Calculated properties

fully quasi-harmonic phonons in HSE06 (with r2SCAN's k-mesh correction) run on Al₂GeTe (I4̄2d, no. 122) finished: average linear thermal expansion coefficient at 300 K (HSE06, full QHA) = 6.1 ppm/°C
fully quasi-harmonic phonons in HSE06 (with r2SCAN's k-mesh correction) run on Sc3SeS2 (P-3m1) finished: average linear thermal expansion coefficient at 300 K (HSE06, full QHA) = 15.9 ppm/°C
fully quasi-harmonic phonons in HSE06 (with r2SCAN's k-mesh correction) run on ZnInAlTe4 (I-4) finished: average linear thermal expansion coefficient at 300 K (HSE06, full QHA) = 9.4 ppm/°C
fully quasi-harmonic phonons in HSE06 (with r2SCAN's k-mesh correction) run on AsB₂P (P4̄m2, no. 115) finished: average linear thermal expansion coefficient at 300 K (HSE06, full QHA) = 3.3 ppm/°C
fully quasi-harmonic phonons in HSE06 (with r2SCAN's k-mesh correction) run on Ga₈NiSc₂ (P4/mmm, no. 123) finished: average linear thermal expansion coefficient at 300 K (HSE06, full QHA) = 18.6 ppm/°C
fully quasi-harmonic phonons in HSE06 (with r2SCAN's k-mesh correction) run on Ga₂P₄Sr₃ (C2/c, no. 15) finished: average linear thermal expansion coefficient at 300 K (HSE06, full QHA) = 13.0 ppm/°C
fully quasi-harmonic phonons in HSE06 (with r2SCAN's k-mesh correction) run on zinc-blende gallium(III) phosphide finished: average linear thermal expansion coefficient at 300 K (HSE06, full QHA) = 5.0 ppm/°C; vs lab value: linear thermal expansion coefficient = 5.3 10⁻⁶/K (zincblende, single crystal, 300 K, n-type, 1-8e16 cm-3)